| compound | system | theory | remark | average a-axis dynamical effective charge of strontium [e] | mean Sr BEC along b [e] | average Born effective charge of Sr along the c axis [e] | average a-axis dynamical effective charge of lanthanum [e] | mean La BEC along b [e] | average Born effective charge of La along the c axis [e] |
|---|---|---|---|---|---|---|---|---|---|
| perovskite SrTiO3/LaScO3 (001) superlattice | 1 and 1 cation planes in turn, stress-free, space group Pc, pseudocubic axes a ≤ b | PBEsol on r²SCAN+rVV10 geometries | not checked against measurements | 2.52 | 2.52 | 2.84 | 4.28 | 4.28 | 3.86 |